Computed values

- In dangling bond (backed by two As and two O) with added F near the interface of Al2O3 on In-terminated InAs(001), 1.0 Å inside InAs from interface 1, the cation-terminated top InAs (001) surface capped by Al₂O₃: r2SCAN (remark: one site in one model; shallow levels aren't counted; a lower structure may be missing; the passivant also bonds to other atoms) stable charge state q for EF anywhere in the InAs band gap 0.00 e